First-principles data

[r²SCAN] hexagonal RuZrP: formation energy = -1.20 eV per atom
[r²SCAN] NiMnS2 (P-3m1): net spin moment = 1.75 μB/atom
[r²SCAN+U] NbFeI6 (C2): largest site-resolved magnetic moment = 3.62 μB, saturation magnetization = 0.13 T, magnetic energy difference ΔE = E_other − EFM (lowest-energy other order) = 13 meV per magnetic atom
[r²SCAN] Rh2CoIn (Fm-3m): saturation magnetization = 0.57 T, absolute spin polarisation at the Fermi level = 86 %